{"compound": "Ta(110) on Y2Si2O7(110) (thortveitite structure)", "method": "r2SCAN+rVV10", "separation between the metal and substrate slabs [angstrom]": 2.24}
{"compound": "Nb2C(100) [Pnma] on top of NbP(101) [I41md]", "method": "r2SCAN+rVV10", "work of separation (WoS) [J m-2]": 3.59, "minimum interfacial distance [angstrom]": 2.33, "work function of Nb2C minus that of NbP [eV]": -1.95}
{"compound": "Cl in an interfacial interstitial site of the Si0.75Ge0.25/Si(110) heterostructure", "system": "0.6 x 10^14 cm^-2", "method": "r²SCAN", "remark": "the alloy is an ordered stand-in", "E(impurity at interface) − E(impurity in bulk Si) [eV]": -0.14, "E(solute at interface) − E(solute in bulk Si0.75Ge0.25) [eV]": -0.01}
{"compound": "SiGe(110)/ScPt interface", "method": "r2SCAN with HSE06 band edges", "remark": "this method failed its lab check", "electron injection barrier [eV]": 0.66, "hole injection barrier [eV]": 0.38}
{"compound": "crystalline Ir3Pt on amorphous HfO2 with 4.5 O/nm² between them", "method": "r²SCAN", "remark": "a learned potential made the glass; this method failed its lab check", "effective work function (EWF) [eV]": 5.709}
{"compound": "CuPd(110) on Ca-ended CaZrO3(010) (orthorhombic perovskite structure)", "method": "r2SCAN+rVV10 with HSE06 band edges", "electron injection barrier [eV]": 2.60}
{"compound": "GeH on PtTeSe", "method": "r2SCAN+rVV10", "adhesion energy [meV/Å^2]": 9.08, "separation between the two sheets [angstrom]": 2.681, "interface dipole potential step [eV]": -0.07}
{"compound": "GaN(0001)/Cr interface", "experimental value": "Cr on GaN: Schottky barrier for electrons 0.39 eV (film, as-grown surface)", "method": "r2SCAN with HSE06 band edges", "remark": "this method failed its lab check", "electron injection barrier [eV]": 0.97, "hole injection barrier [eV]": 2.18}